ordered Hf0.5Zr0.5SeTe [#156], Te(Se)^0 (site 2 of 4), calculated in a cell of 48 atoms by rev-vdW-DF2 -> density of states N(E) averaged over approximately E_F ± 0.4 eV 0.244 states/eV per atom
K2VBr6 [Fm-3m] by PBEsol+SOC -> density of states N(E) averaged over approximately E_F ± 0.4 eV 0.450 states/eV per atom, highest spin moment of any atom 1.099 μB, largest absolute orbital contribution to an atom's magnetic moment 0.099 μB
C1 Ge3 Si2 [#156] by DFT-HSE06 -> density of states N(E) averaged over approximately E_F ± 0.4 eV 0.071 states/eV per atom
Mg1 O6 Rh1 Sr2 [#148] by LDA+U (remark: not the ground state) -> density of states N(E) averaged over approximately E_F ± 0.4 eV 0.628 states/eV per atom, highest spin moment of any atom 0.000 μB
cubic inverse perovskite Ba3SnN, Sn(i)^0, calculated in a cell of 40 atoms by DFT-PBEsol -> density of states N(E) averaged over approximately E_F ± 0.4 eV 0.760 states/eV per atom
Au1 F12 Sb2 [#2] by DFT (LDA) (remark: doubtful: the average over energy may be far from the value at the Fermi level itself, and can even change the other way) -> density of states N(E) averaged over approximately E_F ± 0.4 eV 0.192 states/eV per atom
Mg8LaAg4 [I4/mmm], neutral La vacancy, 52-atom cell by DFT-HSE06 -> density of states N(E) averaged over approximately E_F ± 0.4 eV 0.418 states/eV per atom
Ca1 Cu3 S3 [#148], Ba(Ca), 1/8 substitution by HISS -> density of states N(E) averaged over approximately E_F ± 0.4 eV 0.443 states/eV per atom
SrMg4Y3 [P4/mmm], Ag substituting for Mg, 1 in 16 by DFT-PBEsol -> density of states N(E) averaged over approximately E_F ± 0.4 eV 0.996 states/eV per atom
P3 V5 [#193], Te(P), 1/12 substitution by DFT-r2SCAN -> density of states N(E) averaged over approximately E_F ± 0.4 eV 0.852 states/eV per atom
SnSeTe [Pnma], Sb substituting for Sn, 1 in 8 by BEEF-vdW -> density of states N(E) averaged over approximately E_F ± 0.4 eV 0.303 states/eV per atom
ordered MoVS2.5Te1.5 [#156], I(Te) (site 1 of 3), 1/9 substitution by DFT-HSE06 -> density of states N(E) averaged over approximately E_F ± 0.4 eV 0.174 states/eV per atom, spin polarisation near the Fermi level 34.80 %, net magnetic moment of the simulation cell (spin only) 6.733 μB, highest spin moment of any atom 1.347 μB